compound	symmetry	system	theory	remark	result
reactant complex of the gas-phase ligand exchange Ni(acac)2 + SiH3N(CH3)2 → Ni(N(CH3)2)(acac) + SiH3OC(CH3)(CHC(CH3)(O))	-	triplet; acac: acetylacetonate	ωB97X-D3(BJ)	a ground state's spin is unsure	S − S(separated reactants) at 298 K and 1 bar -199.5 J/(mol K)
clean Rh(111)	-	adsorbed product of the step Ni(CO)4 → Ni(CO)3* + CO*, adsorbed at an areal density of 1.01/nm²	r2SCAN on r2SCAN+rVV10 geometries	the product may have lower forms	post-adsorption work function φ 5.76 eV
amorphous gallium-zinc oxide (1:5 Ga:Zn)	-	Zn atom (neighbours O at 1.97, 1.97 and 2.03 Å; H at 1.61 Å; nearest metal Zn at 2.76 Å; 1.61 Å from the defect) at interstitial H (charge -1; as H on metal; nearest metals Zn at 1.6 Å, Zn at 1.7 Å, Ga at 3.3 Å, Zn at 3.4 Å and Zn at 3.5 Å)	r2SCAN ΔSCF	not checked against measurements; a learned potential made the glass; usually not the lowest form at this charge; includes a lasting rearrangement of the glass; without the cell's charged background, about 0.2 eV higher per unit of positive charge	Zn 2p core-level binding energy shift relative to the Zn average in the defect-free film 0.11 eV
(101)-oriented α-cristobalite SiO2 with surface concentrations of 2.4 × 10¹⁴ OSi(CH3)3/cm² and 2.4 × 10¹⁴ OH/cm²	-	intact adsorbed BuOH, adsorbed at an areal density of 0.61/nm²	r2SCAN on r2SCAN+rVV10 geometries	one of several forms of this termination	change in the vacuum energy level from the adsorbate-free to the adsorbate-covered surface -0.04 eV
amorphous form of Ga2O3	-	Ga atom (bonded to 5 O; 3.24 Å from the defect) at interstitial H (charge +1; as a hydroxyl; nearest metals Ga at 2.4 Å, Ga at 2.5 Å, Ga at 2.5 Å, Ga at 2.6 Å and Ga at 3.0 Å)	HSE06 on r2SCAN geometries	such values missed their lab check; a learned potential made the glass	gallium-71 quadrupolar coupling C_Q 16.1 MHz
amorphous In-Zn oxide (In:Zn = 2:1)	-	O atom (neighbours Zn at 1.97 Å (which has 4 O), In at 2.02 Å (5 O), Zn at 2.04 Å (5 O); 3.74 Å from the defect) at an O vacancy (charge 0; the missing O was bonded to 1 In and 3 Zn; nearest metals Zn at 1.9 Å, In at 2.2 Å, Zn at 2.3 Å, Zn at 2.3 Å and In at 3.3 Å)	HSE06 on r2SCAN geometries	such values missed their lab check; a learned potential made the glass; includes a lasting rearrangement of the glass	C_Q(¹⁷O) 5.39 MHz; electric field gradient asymmetry parameter 0.47
W substituting for Ti at the coincidence interface of C54 TiSi2(001) with Ta-terminated WC-type TaN(0001)	-	one solute atom per 1.38 nm², matched at 7:19 surface cells, rotated by 4.2°, TaN strained by -1.2% and -1.8%, with a the shortest axis and c the longest	PBEsol	not checked against measurements; an idealized interface, with no sites tried inside the TaN	ΔE_seg for the lowest-energy segregation site, bulk TiSi2 substitutional reference (negative = attractive) -0.08 eV
diamond-cubic Ge	Fd-3m	C on Ge's site next to Sb on Ge's site, at the measured lattice, charge +1, C3v symmetry, local vibrational mode: the highest of 2, 2-fold degenerate	HSE06	-	harmonic vibrational frequency (64-site supercell, single k-point) 545 cm-1
the reaction MoCl5* → MoCl4* + Cl* on Mo(321) precovered with 10.8 H per nm²	-	1.11 nm² cell	harmonic transition-state theory on r2SCAN+rVV10//rev-vdW-DF2	the same calculation in rev-vdW-DF2 missed its lab check on clean surfaces' barriers; it may split as it lands; the saddle has no imaginary mode on a rigid slab; the layer rearranges into a higher form than its reference, and a lower one may exist; may be too fast, as any rise to the separated fragments isn't counted; further bonds break past the saddle	base-10 logarithm of the forward reaction rate constant in s⁻¹ at 200 °C 9.9; base-10 logarithm of the forward reaction rate constant in s⁻¹ at 300 °C 10.4; base-10 logarithm of the forward reaction rate constant in s⁻¹ at 400 °C 10.7
gaseous TiCl3(NCO)	-	name: trichloro(isocyanato)titanium	binary-encounter-Bethe (BEB) theory on G0W0 levels//ωB97X-D3(BJ)	not checked against measurements	electron-impact total ionization cross section (TICS) at 100 eV 17.2 Å²; electron-impact total ionization cross section (TICS) at 200 eV 13.8 Å²; electron-impact total ionization cross section (TICS) at 500 eV 8.21 Å²; electron-impact total ionization cross section (TICS) at 1000 eV 5.00 Å²
sapphire (Al2O3)	-	substitutional Ge on the Al site next to substitutional Ca on the Al site (GeAl–CaAl), global-minimum configuration found for each charge state	r²SCAN	the supercell may bias an open shell's anisotropy; not checked against measurements	lowest principal value of the elastic dipole tensor for q = +2, E_F = E_VBM (positive = expansive) 17.2 eV; intermediate principal value of the force dipole tensor (elastic dipole, positive for dilation of the crystal) in the +2 charge state, E_F at the valence band top 21.3 eV; most positive principal value of the elastic dipole tensor for charge state +2, Fermi level pinned at the VBM (positive for an expansive defect) 32.7 eV
amorphous In-Zn oxide (In:Zn = 1:2)	-	O atom (neighbours Zn at 1.95 Å (which has 4 O), Zn at 2.04 Å (4 O), In at 2.13 Å (5 O), In at 2.39 Å (3 O); 3.52 Å from the defect) at an O vacancy holding one H (charge -1; as H on metal; the missing O was bonded to 2 In and 2 Zn; nearest metals Zn at 1.9 Å, In at 2.1 Å, Zn at 2.4 Å, In at 2.5 Å and Zn at 2.9 Å)	LAK on r2SCAN geometries	such values missed their lab check; a learned potential made the glass; it may ionize in a larger cell; metals trap two of the electrons, and in HSE06 such forms are almost never as stable as charge +1; includes a lasting rearrangement of the glass	C_Q(¹⁷O) -2.89 MHz; electric field gradient asymmetry parameter 0.36
hydroxylated anatase TiO2(001) at a terminal OH coverage of 4.7 nm⁻²	-	C atom (in C7H20NSi, which has no bond to the surface; bonded to 3 H and Si; C-Si 1.85 Å; one of 2 alike) of reacted SiMe3(NEt2) (turned into C7H20NSi (with H from the slab, with no bond to the surface)), adsorbed at an areal density of 0.78/nm²	r2SCAN on r2SCAN+rVV10 geometries	the real surface's full reconstruction is left out; other products may be lower	initial-state Bader charge of C (no core hole) -0.79 e; q_Bader(C) with the core hole (hole charge included) -1.43 e; number of electrons gained by the adsorbate on core-hole formation from Bader analysis, which overestimates the charge transfer 0.06; CLS_max − CLS_min for C 1s over like atoms (initial state) 0.06 eV
an extra In atom in amorphous La2O3	-	charge 0, mean over cells' lowest sites	PBEsol on r2SCAN geometries	not checked against measurements; a learned potential made the glass; the glass settled further in some cells; charge or spin leaves the guest in some cells; this method may prefer other sites	E_sol (ref. bulk In) 0.64 eV; formation energy with μ_In set to the energy of an isolated In atom -2.08 eV
GaN	-	substitutional Na on the Ga site (NaGa), charge state +1, 3 unpaired electrons	r²SCAN	sensitive to a small gap between the defect's levels	Na–N bond-stretching force constant (3 nearest N neighbours) 3.8 eV/Å²; bond-stretching force constant k between Na and its 4th closest N atom 2.9 eV/Å²
TiN	Fm-3m	ordered alloy with V on 1 of 8 Ti sites, neutral Ti7VN8 cell of symmetry Fm-3m, in tension along [100], other stresses relaxed	r²SCAN	-	dilatation at 1% applied strain in tension 0.7 %; dilatation at 2.5% applied strain in tension 1.6 %; dilatation at 5% applied strain in tension 3.4 %; dilatation at 7.5% applied strain in tension 5.1 %; dilatation at 10% applied strain in tension 6.8 %; dilatation at 12.5% applied strain in tension 8.6 %